Computed values

## LiV(PO4)F [P-1]
r²SCAN+U results
magnetisation: 0.27 T

## monoclinic Ag5 Cl8 [C2/m, No. 12]
HSE06 results
sizes of the largest moments within atomic spheres (Ag): 0.39 μB
sizes of the largest moments within atomic spheres (Cl): 0.25 μB

## hexagonal Au1 Ca1 Si1 [P$\bar{6}$m2, No. 187]
r2SCAN results
states at the Fermi level per eV per atom of its element (Ca 3d): 0.26
states at the Fermi level per eV per atom of its element (Au 5d): 0.11
states at the Fermi level per eV per atom of its element (Si 3p): 0.65

## triclinic Cu1 O8 S2 Sr1 [P$\bar{1}$, No. 2]
r2SCAN results
formation energy: -1.78 eV/atom

## Ca2CoCuN [P4/mmm]
r2SCAN results
quadrupole coupling size (Co): 5.84 MHz
highest NQR line (Co): 1.25 MHz
field gradient Vzz (Cu): -1.21 ×10²¹ V/m²
field gradient's asymmetry (Cu): 0.00
quadrupole coupling size (Cu): 6.45 MHz
highest NQR line (Cu): 3.23 MHz

## BaEuAl4O8 [P-31m]
r2SCAN results
magnetic moment: 0.50 μB/atom

## triclinic C$_8$H$_{24}$F$_6$N$_7$NiP [P$\bar{1}$, No. 2]
r²SCAN+rVV10 results
gap slope with pressure: -13.1 meV/GPa
computed gap slope with log volume: 0.22 eV
computed least direct gap slope with log volume: 0.15 eV
hydrostatic bulk modulus: 16.4 GPa

## tetragonal Hf5 Mo1 Zn4 [P4/mmm, No. 123]
r2SCAN results
unscreened plasma energy of free electrons: 3.13 eV
least unscreened plasma energy over polarisations: 1.81 eV
lowest plasmon: 16.40 eV
sunlight absorbed by an opaque piece: 45 %
daylight through a 10 nm film: 21 %
width of hyperbolic range: 0.00 eV

## Rb2TeF8 [Imm2]
r2SCAN results
formation energy: -2.47 eV/atom

## BaAgSn2Se6 [C2/c]
r²SCAN+rVV10 results
mean Bader basin volume (Ag): 19.6 Å³
mean Bader basin volume (Ba): 29.1 Å³
mean Bader basin volume (Sn): 19.8 Å³
mean Bader basin volume (Se): 34.1 Å³

## orthorhombic Ca3 Cu2 Si3 [Cmcm, No. 63]
r2SCAN results
unscreened plasma energy of free electrons: 3.14 eV
least unscreened plasma energy over polarisations: 1.86 eV
lowest plasmon: 13.65 eV
sunlight absorbed by an opaque piece: 51 %
daylight through a 10 nm film: 30 %
width of hyperbolic range: 0.10 eV

## C20H18N2O2S2 [P-1]
r²SCAN+rVV10 results
field gradient Vzz (O): -15.8 ×10²¹ V/m²
field gradient's asymmetry (O): 0.04
quadrupole coupling size (O): 9.75 MHz
highest NQR line (O): 2.92 MHz
field gradient Vzz (N): -6.65 ×10²¹ V/m²
field gradient's asymmetry (N): 0.43

## tetragonal Ta5 W4 Zn1 [P4/mmm, No. 123]
r2SCAN results
interband ε2 (0.5 eV): 71
interband ε2 (0.75 eV): 58
interband ε2 (1 eV): 42
interband ε2 (1.25 eV): 36
interband ε2 (1.5 eV): 25
interband ε2 (2 eV): 22

## SrInIO6 [P-31c]
r²SCAN + spin-orbit coupling results
r2SCAN gap with the coupling: 3.04 eV

## hexagonal Bi2 Ru1 Y6 [P$\bar{6}$2m, No. 189]
r²SCAN+rVV10 results
sizes of spin moments (with spin-orbit coupling, Ru): 0.17 μB
net spin moment (with spin-orbit coupling): 2.73 μB per formula unit

## tetragonal Au5 Cu1 Mn1 [P4/mmm, No. 123]
r2SCAN results
nearest neighbours (Cu–Au): 2.58 Å
nearest neighbours (Au–Au): 2.86 Å
nearest neighbours (Mn–Au): 2.86 Å

## Y6PdTe2 [P-62m]
r²SCAN+rVV10 results
states at the Fermi level per eV per atom of its element (Y 4d): 1.04
states at the Fermi level per eV per atom of its element (Pd 4d): 0.17
states at the Fermi level per eV per atom of its element (Te 5s): 0.007
states at the Fermi level per eV per atom of its element (Te 5p): 0.057

## monoclinic Ba4 Ir1 Sr1 [C2/c, No. 15]
r2SCAN results
magnetisation: 0.022 T
spin polarisation at Fermi level: -9 %

## triclinic C$_{13}$H$_{17}$NO$_3$ [P$\bar{1}$, No. 2]
HSE06 results
computed band gap: 3.85 eV

## orthorhombic Ga8 Mg3 Pd3 [Immm, No. 71]
r2SCAN results
interband ε2 (0.5 eV): 80
interband ε2 (0.75 eV): 59
interband ε2 (1 eV): 41
interband ε2 (1.25 eV): 31
interband ε2 (1.5 eV): 29
interband ε2 (2 eV): 27

## tetragonal Ga1 Ir5 Mg2 Si2 [P4/mbm, No. 127]
r2SCAN results
plasma frequency: 4.19 eV
rms Fermi velocity: 5.98 ×10⁵ m/s
resistivity times mean free path: 17.7 ×10⁻¹⁶ Ω m²
lowest plasma frequency: 2.76 eV
highest plasma frequency: 6.12 eV
resistivity times mean free path along best axis: 8.41 ×10⁻¹⁶ Ω m²

## monoclinic B1 Mo1 Nd1 O6 [P2$_1$/c, No. 14]
r2SCAN results
elastic constant (C44): 53.2 GPa
elastic constant (C55): 36.6 GPa
elastic constant (C66): 24.7 GPa
elastic constant (C15): 9.3 GPa
elastic constant (C25): 12.3 GPa
elastic constant (C35): -2.5 GPa

## monoclinic Br5 Ga1 U1 [C2/c, No. 15]
r²SCAN+U results
formation energy: -1.27 eV/atom

## monoclinic Al4 Mn1 [Cm, No. 8]
r2SCAN results
shear modulus: 67.6 GPa
Young's modulus: 163 GPa
Poisson ratio: 0.21
density: 3.68 g/cm³
hydrostatic bulk modulus: 92.4 GPa
universal anisotropy index: 0.18
experiment: Al4 Mn1 (phase not stated): density = 3.624 g/cm³ (X-ray)

## tetragonal Fe4 La1 Zn8 [I4/mmm, No. 139]
r2SCAN results
field gradient Vzz (La): 12.9 ×10²¹ V/m²
field gradient's asymmetry (La): 0.12
quadrupole coupling size (La): 64.1 MHz
highest NQR line (La): 13.7 MHz
field gradient Vzz (Fe): -8.50 ×10²¹ V/m²
field gradient's asymmetry (Fe): 0.17

## LiTl3F4 [Pmn21]
r2SCAN results
electron density of states mass: 1.9 m_e
effective density of conduction states at 300 K: 6.8e+19 per cm³
distance to the next conduction band: 0.25 eV
hole mass: 2.4 m_e
hole density of states mass: 3.0 m_e
effective density of valence states at 300 K: 1.3e+20 per cm³

## orthorhombic As3 Ca3 Ga1 [Pnma, No. 62]
r2SCAN results
hydrostatic bulk modulus: 49.2 GPa

## tetragonal Ac1 Na1 O2 [I4$_1$/amd, No. 141]
HSE06 results
computed band gap: 3.57 eV

## monoclinic Ga2 In1 Sb3 [Cc, No. 9]
r2SCAN results
r2SCAN gap without the coupling: 0.32 eV

## Mg2TeS [P3m1]
GW (G0W0@r²SCAN) results
computed band gap: 3.33 eV

## ScCo2CP [Cmcm]
r2SCAN results
quadrupole coupling size (Co): 22.2 MHz
highest NQR line (Co): 4.30 MHz
field gradient Vzz (C): -2.34 ×10²¹ V/m²
field gradient's asymmetry (C): 0.75
field gradient Vzz (P): 2.25 ×10²¹ V/m²
field gradient's asymmetry (P): 0.36

## trigonal Cd2 Eu1 P2 [P$\bar{3}$m1, No. 164]
r2SCAN results
permittivity at 633 nm (ε1): 13
permittivity at 633 nm (ε2): 3.8